Computed values

At the ωB97M-V//ωB97X-D3(BJ) level, the reaction B(CF3)Cl2(g) → B(CF3)Cl(g) + Cl(g) (remark: not checked against measurements) shows a bond dissociation energy (BDE) at 0 K of 5.32 eV.
According to ωB97M-V//ωB97X-D3(BJ), the gas-phase dissociation SiCl(NH3) → SiCl + NH3 (remark: not checked against measurements) has a bond dissociation energy (BDE) at 0 K of 0.83 eV.